Simulation summary

## BiGaO3 (space group Pmc2_1, no. 26)
r2SCAN meta-GGA results
bismuth phonon band centre: 104 1/cm
gallium phonon band centre: 237 1/cm
oxygen phonon band centre: 416 1/cm

## GaGeSbSe (space group P3m1, no. 156)
r²SCAN+rVV10 and r²SCAN results
effective longitudinal optical phonon frequency: 26 meV

## AuSc3O6 (space group P-1, no. 2)
r2SCAN meta-GGA results
maximum phonon frequency: 744 1/cm
zone-center wavenumber νLO of the highest longitudinal mode: 744 1/cm
DOS-weighted average phonon frequency ωav: 363 1/cm
Debye temperature from the mean lattice vibrational frequency: 695 K
largest gap in the phonon spectrum: 0 1/cm
vibrational energy at 0 K: 67.4 meV atom⁻¹

## Ba3HfSn2O9 (space group P-3m1, no. 164), electrons as charge carriers
r²SCAN+SOC results
highest power factor normalised by the relaxation time at 300 K: 2.3 ×10¹⁰ W/(m K² s)
highest power factor normalised by the relaxation time at 600 K: 6.4 ×10¹⁰ W/(m K² s)
highest power factor normalised by the relaxation time at 900 K: 11 ×10¹⁰ W/(m K² s)

## K4OBr2 (space group I4/mmm), holes
HSE06+SOC results
highest power factor normalised by the relaxation time at 300 K: 26 ×10¹⁰ W/(m K² s)
highest power factor normalised by the relaxation time at 600 K: 46 ×10¹⁰ W/(m K² s)
highest power factor normalised by the relaxation time at 900 K: 56 ×10¹⁰ W/(m K² s)

## Cd2Si2As3P (space group C2)
r2SCAN meta-GGA results
maximum phonon frequency: 467 1/cm
zone-center wavenumber νLO of the highest longitudinal mode: 467 1/cm
DOS-weighted average phonon frequency ωav: 212 1/cm
Debye temperature from the mean lattice vibrational frequency: 407 K
largest gap in the phonon spectrum: 82 1/cm
vibrational energy at 0 K: 39.5 meV atom⁻¹

## MgZn2WN4 (space group I-42m, no. 121), electrons as charge carriers
r²SCAN+SOC results
S at carrier concentration 1e+18 cm⁻³ and T = 600 K: -558 μV/K
S at carrier concentration 1e+19 cm⁻³ and T = 600 K: -362 μV/K
S at carrier concentration 1e+20 cm⁻³ and T = 600 K: -181 μV/K
S at carrier concentration 1e+21 cm⁻³ and T = 600 K: -82 μV/K

## RbAuBr2Cl2 (space group C2/c, no. 15), 300 K
r²SCAN+rVV10 results
median mean free path (MFP) of heat-conducting phonons: 6.0 nm
median group velocity of heat-carrying phonons: 1.2 km/s
thermal-conductivity-weighted median phonon lifetime: 4.6 ps